Computed values

| Crystal | Space group | Case | Method | Result |
|---|---|---|---|---|
| ScTi9N9 | P-1 | (-121) surface | DFT-r2SCAN | E_vac − EF 2.69 eV |
| MgB | R-3m | - | DFT-r2SCAN | superconducting gap variation across the Fermi surface (r2SCAN, SOC-corrected where applicable) 329 %; clean-limit London penetration depth (r2SCAN, with any spin-orbit correction) 40 nm; clean-limit coherence length (r2SCAN, with any SOC correction) 863 nm; electron–phonon coupling constant times mean square phonon energy (r2SCAN, including any spin–orbit correction) 1814 meV²; r2SCAN logarithmically averaged phonon energy ħω_log, with the spin-orbit coupling correction if any 56.4 meV |
| tetragonal double perovskite Sr2CdWO6 | I4/m | - | G₀W₀@r2SCAN, before the exciton | calculated G₀W₀ quasiparticle gap (excitonic effects neglected) 4.94 eV |
| Zr(SeO4)2 | Pnma | - | DFT-HSE06 | calculated Eg (direct) 4.88 eV |
| Na2Se2O7 | P-1 | - | DFT-r2SCAN | splitting between the lowest and next conduction bands at the conduction band minimum 1.15 eV; minimum VB1–VB2 splitting over states near the VBM 0.04 eV; effective hole mass mh* along the direction of smallest mass 5.72 m₀; highest hole effective mass in any crystal direction 23.04 m₀; energy separation between the VBM and the opposite-spin valence band edge 0.00 eV; splitting between the top two valence bands at the VBM 0.19 eV |
| Cu2Al2TeSe3 | C2 | - | DFT-HSE06 | volume 23.3 Å^3/atom |
| GeSiTe3 | P-31m | (10-12) slab | DFT-r2SCAN | E_vac − EF 4.86 eV |
| Fe8Ga | I4/mmm | - | DFT-r2SCAN | net spin moment 2.32 μB/atom |